Calculated properties

SrFeTeO6 (P-31c, no. 163) was studied in hybrid DFT (HSE06), where its max abs(m) in Fe atomic spheres equals 3.38 μ_B and its max abs(m) in O atomic spheres equals 0.11 μ_B.